ordered Sn₀.₅Ge₀.₂Si₀.₃ (space group R3m) by PBEsol → E_f 0.16 eV atom⁻¹